compound	space group	case	method	remark	A$_{iso}$(²⁵Mg) [MHz]	axial component b of the ²⁵Mg hyperfine tensor (A$_∥$ = A$_{iso}$ + 2b) [MHz]
MgO	Fm-3m	Os on Mg's site, charge -1, spin 1/2, about D4h symmetry, nucleus: Mg with 6 O at 2.08 to 2.13 Å, 2.94 Å from the atom with the most spin, mean of 4 alike	DD-PBE0 on HSE06 geometries	the isotropic part lacks core polarization	-0.20	-0.14